Calculations on LiTaCoAl (space group F-43m) with hybrid DFT (HSE06) yield an electron effective mass of 0.66 m_e. With DFT (r2SCAN), we obtain for the Al5Cu2Ni2Ru (110) surface (space group P4/mmm, tetragonal) (film thickness 6.3 Å) a mean distance to the nearest neighbour of 2.489 Å, a distance between the film's outermost nuclei of 4.312 Å and a shortest distance between two atoms of 2.379 Å. Calculations on a thin film exposing the (110) face of Pd2RuHf3 (around 9 angstroms thick, outermost palladium swapped out for rhodium) with hybrid DFT (HSE06) yield a density of states within about 0.2 eV of the Fermi level of 0.414 states/eV per atom. Calculations on a Te_{Sb} center (site 2 of 2) in Al3GaP2Sb2 (space group Cm, monoclinic) (substitution level 1/12) with hybrid DFT (HSE06) (remark: doubtful: it includes the strain energy of another functional's geometry) yield a substitution energy of 0.5 eV. Calculations on a neutral Nb_{V} center in VNb2HfN4 (space group P3m1, trigonal) (cell size N_atoms = 32) with DFT (PBEsol) yield a density of states within about 0.4 eV of the Fermi level of 0.294 states/eV per atom. With vdW-DF3-opt1, we obtain for InSc4C2S (space group P-6m2, hexagonal) a density of states within about 0.2 eV of the Fermi level of 0.375 states/eV per atom. With DFT (r2SCAN), we obtain for a Ti_{Pd} center in cubic PdSe2 (substitution level 1/8) a density of states within about 0.4 eV of the Fermi level of 0.616 states/eV per atom. With DFT (r2SCAN), we obtain for Co4ZnAl5 (space group P4/mmm) a volume of 12 Å³/atom. Calculations on a Cd_{In} center in InScY2N4 (space group C2/m, monoclinic) (substitution level 1/4) with DFT (r2SCAN) yield a substitution energy of 1.7 eV. Calculations on GaRh2Mn (space group Fm-3m, cubic) with r²SCAN+rVV10 yield a density of states within about 0.4 eV of the Fermi level of 0.585 states/eV per atom, a spin polarisation near the Fermi level of 61.75 % and a largest spin moment on one atom of 3.820 μB. With DFT (PBEsol), we obtain for an In_{Ga} center in GaRu (space group P4/mmm, tetragonal) (-1.5% equibiaxial strain parallel to (001), In doping level 12.5%) a density of states within about 0.4 eV of the Fermi level of 0.830 states/eV per atom. Calculations on Bi4Y5La3As2Te2 (space group Cm, monoclinic) with optB88-vdW yield a density of states within about 0.4 eV of the Fermi level of 0.347 states/eV per atom. Calculations on Y4CS3 (space group I4/mmm) with DFT (r2SCAN) yield a density of states within about 0.4 eV of the Fermi level of 0.290 states/eV per atom. Calculations on the PbMgSSe (11-20) surface (space group P-6m2, hexagonal) (film thickness 3.9 Å) with DFT (r2SCAN) yield a mean distance to the nearest neighbour of 2.619 Å, a distance between the film's outermost nuclei of 2.158 Å and a shortest distance between two atoms of 2.509 Å. With OFR2, we obtain for a neutral V_{Mg} center in IrMg2Si2 (space group P4/mbm, tetragonal) (pure-element reservoirs, 40-atom supercell) (remark: doubtful: it includes the strain energy of another functional's geometry) a formation energy of 1.6 eV. Calculations on a neutral V_{S} center (site 3 of 5) in Ga8Se3S5 (space group P3m1, trigonal) (cell size N_atoms = 48) with rVV10 yield a calculated widest gap near the Fermi level of 0.393 eV and a calculated gap between filled and empty levels of 0.393 eV.